Computed values

| compound | space group | case | lab value | theory | result |
|---|---|---|---|---|---|
| B2O3 | Fdd2 | - | B2O3 (amorphous): optical gap 7.2 eV (UV absorption edge) | r²SCAN | calculated E_g 6.43 eV |
| CaSc2S4 | P-31m | temperature: 300 | - | Boltzmann equation in PET-MAD, on a structure that the potential relaxed and DFT didn't | Tr(κ_L)/3 at 300 K (BTE, ML interatomic potential) 4.37 W/(m K); phonon thermal conductivity in the direction of highest conductivity at 300 K from Boltzmann transport calculations with an ML potential 5.42 W/(m K); smallest eigenvalue of κ_lat (ML potential, phonon BTE, T = 300 K) 2.26 W/(m K); anisotropy factor κ_lat(max)/κ_lat(min) at T = 300 K from the BTE with MLIP force constants 2.40; MLIP-BTE average κ_lat at 300 K with no isotope scattering 4.39 W/(m K); MLIP-BTE average phonon linewidth normalized by frequency at 300 K 1.2 % |
| orthorhombic dicalcium stannide | - | - | density 3.47 g/cm³ (single crystal, 273 K) | r²SCAN | crystal density 3.45 g/cm³; signed distance to the hull of all other phases (positive above) -64 meV atom⁻¹; cohesive energy 3.24 eV per atom |
| KAgSc₂O₄ | P-3m1, trigonal | - | - | r²SCAN+rVV10 | V/N 13.6 Å³/atom |
| Mg2W3O8 | P63mc | - | - | r²SCAN | V/N 11.0 Å³/atom |
| cotunnite-type SnCl2 | Pnma | - | - | r²SCAN+rVV10 | min. optical phonon freq. 17 cm⁻¹; wavenumber of the highest vibrational mode at the Brillouin zone center with TO–LO splitting 260 cm⁻¹ |
| LaBN₂ | R-3m, rhombohedral | - | - | r²SCAN, fully quasi-harmonic | fully quasi-harmonic mean linear thermal expansivity at T = 300 K computed with r2SCAN 5.3 ×10⁻⁶ K⁻¹ |
| CsCuO₂ | Cmcm, orthorhombic | - | - | HSE06 | total magnetic moment per atom 0.00 μ_B/atom |
| Zn(CN)2 | P-43m | - | - | r²SCAN | V/N 20.4 Å³/atom |
| Li₇Mn₂O₆F₃ | C2/m, monoclinic | - | - | r²SCAN+U | V/N 8.1 Å³/atom |
| Li₂PdPt | Pnma, orthorhombic | - | - | r²SCAN+rVV10 | maximum directional plasma frequency ω_p,max 8.13 eV; ħω_p,max − ħω_p,min 5.05 eV |
| Sr₄NiAu | Pmc2₁, orthorhombic | wavelength: 633, thickness: 10 | - | PBEsol | smallest principal value of ħω_p 2.36 eV; intermediate principal plasma energy normalized to the largest 0.93; optical transmission window width above the lowest-energy plasmon 0.00 eV; optical reflectivity at a wavelength of 633 nm 58 %; negative of the ratio of the real to the imaginary part of the permittivity at 633 nm 0.63; L* value 79 |